Calculated properties

the aqueous cleavage of the Si-Cl bond of Si(SiH3)3-Cl (a cluster model of silicon after a halogen's etch) by HF, 1 further explicit water, etchant at 1 mol/L, associative path
functional: DLPNO-CCSD(T)/CBS//B3LYP-D4 plus ωB97M-V/SMD solvation
remark: this method missed its lab check
effective activation Gibbs energy at 25 °C (maximum rise above the lowest preceding minimum, reactants included): 57.4 kJ/mol
common logarithm of the transition-state theory (TST) rate per bond per second in 1 molar etchant at 25 °C: 2.7

aqueous cleavage of the In-O bond of In(OH)2(H2O)-OGa(OH)2(H2O) (a cluster model of an oxide of In, Ga, Zn or Sn, such as IGZO or ITO) by HF with H3O⁺, via initial addition of the incoming ligand to the metal, 1 M etchant as a preformed complex, 3 added explicit waters
functional: LC-ωPBE-D3(BJ)/SMD//B3LYP-D4
remark: this method missed its lab check; the metal has fewer neighbors than in many solids, so may react far more easily than its film; the metal may hold too few waters; ωB97M-V's barriers on metals are below measured ones; forms with a further bridge, which can be much lower, were left out
effective activation Gibbs energy at 25 °C (maximum rise above the lowest preceding minimum, reactants included): 48.8 kJ/mol
log10 of the Eyring rate constant per bond (s⁻¹) at 25 °C and 1 M preassociated etchant: 4.2

NH<sub>3</sub>-assisted oxidation by H<sub>2</sub>O<sub>2</sub> in water of the Si-Ge bond in a SiH<sub>3</sub>-GeH<sub>3</sub> cluster representing SiGe, alternative pathway (not the lowest found), stepwise oxidation, +3 explicit H2O, 1 M etchant preassociated
functional: PBE0-D3(BJ)/SMD//B3LYP-D4
remark: this method missed its lab check; the vibrations don't confirm a saddle; ωB97M-V's barriers for Ge and SiGe are far above those from measured etch rates
effective activation Gibbs energy at 25 °C (maximum rise above the lowest preceding minimum, reactants included): 94.0 kJ/mol

the aqueous cleavage of the Si-O bond of Si(CH=CH2)(CH3)2-OSiH3 (a cluster model of a silylated oxide or low-k film) by HF with H3O⁺, 3 further explicit waters, etchant at 1 mol/L, its parts already together, direct path with no adduct
functional: PBE0-D3(BJ)/SMD//B3LYP-D4
remark: this method missed its lab check
effective activation Gibbs energy at 25 °C (maximum rise above the lowest preceding minimum, reactants included): 84.4 kJ/mol
log10 of the Eyring rate constant per bond (s⁻¹) at 25 °C and 1 M preassociated etchant: -2.0

SiF<sub>3</sub>-NHSiH<sub>3</sub> + HF reaction in water (Si–N bond breaking, silicon nitride cluster model), no additional explicit waters, 1 M etchant, associative pathway
functional: DLPNO-CCSD(T)/CBS//B3LYP-D4 plus ωB97M-V/SMD solvation
remark: this method missed its lab check; ωB97M-V's Si-N barriers are far below those from measured etch rates
effective activation Gibbs energy at 25 °C (maximum rise above the lowest preceding minimum, reactants included): 92.4 kJ/mol
common logarithm of the transition-state theory (TST) rate per bond per second in 1 molar etchant at 25 °C: -3.4

the aqueous cleavage of the Si-C bond of SiF3-CH2NH2 (a cluster model of a low-k film, as made or after a plasma) by HF2⁻, 3 further explicit waters, etchant at 1 mol/L, associative path
functional: ωB97M-V/SMD//B3LYP-D4
remark: this method missed its lab check
effective activation Gibbs energy at 25 °C (maximum rise above the lowest preceding minimum, reactants included): 122.4 kJ/mol
common logarithm of the transition-state theory (TST) rate per bond per second in 1 molar etchant at 25 °C: -8.7
base-10 logarithm of the second-order rate constant per bond in L/(mol·s) from the Eyring equation at 25 °C and infinite dilution: 5.8

W–O bond cleavage in WO<sub>2</sub>(OH)-OWO<sub>2</sub>OH (a cluster model of WO<sub>3</sub>) by OH⁻ in aqueous solution, 2 additional explicit water molecules, 1 M etchant, hydrolysis
functional: ωB97M-V/C-PCM//B3LYP-D4
remark: this method missed its lab check; rough, as its top isn't a saddle; the metal has fewer neighbors than in many solids, so may react far more easily than its film; the metal may hold too few waters; ωB97M-V's barriers on metals are below measured ones; forms with a further bridge, which can be much lower, were left out
effective activation Gibbs energy at 25 °C (maximum rise above the lowest preceding minimum, reactants included): 22.3 kJ/mol
common logarithm of the transition-state theory (TST) rate per bond per second in 1 molar etchant at 25 °C: 8.9

OH⁻/N(CH<sub>3</sub>)<sub>4</sub>⁺ etching of the Ge-H bond of the GeH<sub>2</sub>(GeH<sub>3</sub>)-H cluster (model for Ge) in water, 3 more explicit waters, c(etchant) = 1 mol/L, etchant preassembled, direct reaction with no adduct, alternative to the lowest route found
functional: r²SCAN-D4/SMD//B3LYP-D4
remark: this method missed its lab check; ωB97M-V's barriers for Ge and SiGe are far above those from measured etch rates
effective activation Gibbs energy at 25 °C (maximum rise above the lowest preceding minimum, reactants included): 115.9 kJ/mol